Calculated properties

MoN [Pnma]; LDA; density of electronic states g(E) within roughly 0.4 eV on either side of the Fermi level 0.416 states/eV per atom
Co<sub>2</sub>Cu<sub>2</sub>In<sub>2</sub>BiSb [P1]; r²SCAN; density of electronic states g(E) within roughly 0.4 eV on either side of the Fermi level 0.546 states/eV per atom
TiVRh [P2/c], at 10 GPa; TM; density of electronic states g(E) within roughly 0.4 eV on either side of the Fermi level 0.977 states/eV per atom
HfWSi<sub>2</sub>C<sub>4</sub> [P3m1], P3m1 order with 30% unlike pairs; PBEsol; density of electronic states g(E) within roughly 0.4 eV on either side of the Fermi level 0.325 states/eV per atom; energy measured from that of the P3m1 ordering with an unlike-pair fraction of 20% 33.69 meV/atom
Nb<sub>3</sub>Mo<sub>13</sub> [Amm2], -0.8% biaxial strain in the (001) plane; r²SCAN; density of electronic states g(E) within roughly 0.4 eV on either side of the Fermi level 0.521 states/eV per atom; energy relative to the unstrained structure 2.357 meV/atom; average in-plane normal stress (+ tensile, − compressive) -3.159 GPa
Ti<sub>4</sub>Ag<sub>3</sub>Au<sub>5</sub> [Imm2]; vdW-DF3-opt2; density of electronic states g(E) within roughly 0.4 eV on either side of the Fermi level 0.456 states/eV per atom
CeY<sub>3</sub>Rh<sub>4</sub>P<sub>4</sub> [C2], +2% biaxial strain in the (001) plane; r2SCAN+rVV10 (remark: doubtful: the average over energy may be far from the value at the Fermi level itself, and can even change the other way); density of electronic states g(E) within roughly 0.4 eV on either side of the Fermi level 0.858 states/eV per atom
VCoGe [Pnma], -0.8% biaxial strain in the (001) plane; PBEsol (remark: doubtful: the average over energy may be far from the value at the Fermi level itself, and can even change the other way); density of electronic states g(E) within roughly 0.4 eV on either side of the Fermi level 0.909 states/eV per atom